{"compound": "low-density amorphous structure of InGaZnO4 at 4.75 grams per cubic centimetre", "system": "Ga atom (bonded to 4 O; 3.65 Å from the defect) at an O vacancy (charge +2; the missing O was bonded to 1 In and 2 Ga; nearest metals In at 2.0 Å, Ga at 2.7 Å, Ga at 3.0 Å, Ga at 3.2 Å and Ga at 3.7 Å)", "method": "LAK on r2SCAN geometries", "remark": "such values missed their lab check; a learned potential made the glass; includes a lasting rearrangement of the glass", "⁷¹Ga quadrupole coupling C_Q (eQV_zz/h) [MHz]": -17.5}
{"compound": "amorphous gallium zinc oxide with an atomic Ga:Zn ratio of 5:1", "system": "Ga atom (neighbours O at 1.84, 1.86, 1.89, 1.96 and 2.06 Å; nearest metal Ga at 2.84 Å; 2.56 Å from the defect) at an O vacancy (charge +2; the missing O was bonded to 3 Ga; nearest metals Ga at 2.3 Å, Ga at 2.3 Å, Ga at 2.6 Å, Ga at 2.8 Å and Ga at 3.5 Å)", "method": "LAK on r2SCAN geometries", "remark": "such values missed their lab check; a learned potential made the glass", "⁷¹Ga quadrupole coupling C_Q (eQV_zz/h) [MHz]": 21.5, "asymmetry ηQ of the quadrupole coupling tensor": 0.81}
{"compound": "amorphous In-Ga-Zn-O (In:Ga:Zn = 1:1:2)", "system": "Ga atom (bonded to 4 O; 3.36 Å from the defect) at interstitial H (charge -1; as a hydroxyl; nearest metals Ga at 2.4 Å, In at 2.6 Å, Zn at 2.9 Å, Ga at 3.1 Å and Ga at 3.3 Å)", "method": "HSE06 on r2SCAN geometries", "remark": "such values missed their lab check; a learned potential made the glass; metals trap two of the electrons, and in HSE06 such forms are almost never as stable as charge +1; includes a lasting rearrangement of the glass; the sign means little, as η is near 1", "⁷¹Ga quadrupole coupling C_Q (eQV_zz/h) [MHz]": -8.2}
{"compound": "amorphous In-Ga-Zn-O (In:Ga:Zn = 4:1:1)", "system": "Ga atom (bonded to 4 O at 1.82 to 1.90 Å), pristine structure from quench run 3", "method": "LAK on r2SCAN geometries", "remark": "such values missed their lab check; a learned potential made the glass", "⁷¹Ga quadrupole coupling C_Q (eQV_zz/h) [MHz]": 16.3}
{"compound": "amorphous Ga2O3", "system": "Ga atom (with a share of the trapped electrons; neighbours O at 1.90, 1.93, 2.08 and 2.19 Å; nearest metal Ga at 2.42 Å; 1.79 Å from the defect) at an O vacancy (charge 0; the missing O was bonded to 3 Ga; nearest metals Ga at 1.3 Å, Ga at 1.8 Å, Ga at 1.9 Å, Ga at 3.2 Å and Ga at 3.4 Å)", "method": "HSE06 on r2SCAN geometries", "remark": "such values missed their lab check; a learned potential made the glass; includes a lasting rearrangement of the glass; the sign means little, as η is near 1", "⁷¹Ga quadrupole coupling C_Q (eQV_zz/h) [MHz]": -16.1, "asymmetry ηQ of the quadrupole coupling tensor": 0.93}
{"compound": "amorphous indium gallium oxide with an atomic In:Ga ratio of 1:1", "system": "Ga atom (bonded to 4 O; 3.97 Å from the defect) at interstitial H (charge +1; as a hydroxyl; nearest metals Ga at 2.3 Å, Ga at 2.3 Å, Ga at 2.5 Å, Ga at 2.9 Å and In at 3.2 Å)", "method": "HSE06 on r2SCAN geometries", "remark": "such values missed their lab check; a learned potential made the glass; the sign means little, as η is near 1", "⁷¹Ga quadrupole coupling C_Q (eQV_zz/h) [MHz]": 12.1}
{"compound": "amorphous In-Ga-Zn-O (In:Ga:Zn = 3:2:1)", "system": "Ga atom (bonded to 5 O; 3.95 Å from the defect) at an O vacancy holding one H (charge -1; as H on metal; the missing O was bonded to 2 In and 1 Zn; nearest metals In at 2.0 Å, Zn at 2.3 Å, In at 2.5 Å, Ga at 2.8 Å and Ga at 3.4 Å)", "method": "HSE06 on r2SCAN geometries", "remark": "such values missed their lab check; a learned potential made the glass; it may ionize in a larger cell; metals trap two of the electrons, and in HSE06 such forms are almost never as stable as charge +1", "⁷¹Ga quadrupole coupling C_Q (eQV_zz/h) [MHz]": 15.1}
{"compound": "amorphous indium gallium oxide with an atomic In:Ga ratio of 1:2", "system": "Ga atom (bonded to 4 O at 1.82 to 1.85 Å), pristine structure from quench run 2", "method": "LAK on r2SCAN geometries", "remark": "such values missed their lab check; a learned potential made the glass", "⁷¹Ga quadrupole coupling C_Q (eQV_zz/h) [MHz]": -11.5}
{"compound": "amorphous indium gallium oxide with an atomic In:Ga ratio of 1:5", "system": "Ga atom (bonded to 4 O; 3.35 Å from the defect) at interstitial H (charge -1; as H on metal; nearest metals Ga at 1.5 Å, Ga at 2.8 Å, Ga at 3.1 Å, Ga at 3.3 Å and In at 3.4 Å)", "method": "LAK on r2SCAN geometries", "remark": "such values missed their lab check; a learned potential made the glass; usually not the lowest form at this charge", "⁷¹Ga quadrupole coupling C_Q (eQV_zz/h) [MHz]": -18.2}
{"compound": "amorphous In-Ga-Zn-O (In:Ga:Zn = 2:1:1)", "system": "Ga atom (bonded to 4 O; 3.39 Å from the defect) at interstitial H (charge +1; as a hydroxyl; nearest metals Zn at 2.4 Å, Ga at 2.5 Å, In at 2.7 Å, Zn at 2.8 Å and Ga at 3.1 Å)", "method": "LAK on r2SCAN geometries", "remark": "such values missed their lab check; a learned potential made the glass", "⁷¹Ga quadrupole coupling C_Q (eQV_zz/h) [MHz]": 23.2}
{"compound": "amorphous In-Ga-Zn-O (In:Ga:Zn = 2:2:1)", "system": "Ga atom (bonded to 5 O; 2.67 Å from the defect) at interstitial H (charge -1; as a hydroxyl; nearest metals Ga at 2.7 Å, Zn at 2.7 Å, In at 2.9 Å, In at 2.9 Å and In at 3.1 Å)", "method": "LAK on r2SCAN geometries", "remark": "such values missed their lab check; a learned potential made the glass; metals trap two of the electrons, and in HSE06 such forms are almost never as stable as charge +1", "⁷¹Ga quadrupole coupling C_Q (eQV_zz/h) [MHz]": 14.3}
{"compound": "amorphous In-Ga-Zn-O (In:Ga:Zn = 1:2:1)", "system": "Ga atom (bonded to 4 O; 2.47 Å from the defect) at interstitial H (charge -1; as a hydroxyl; nearest metals Zn at 2.3 Å, Zn at 2.4 Å, Ga at 2.5 Å, In at 2.7 Å and In at 3.0 Å)", "method": "HSE06 on r2SCAN geometries", "remark": "such values missed their lab check; a learned potential made the glass; metals trap two of the electrons, and in HSE06 such forms are almost never as stable as charge +1", "⁷¹Ga quadrupole coupling C_Q (eQV_zz/h) [MHz]": -14.4}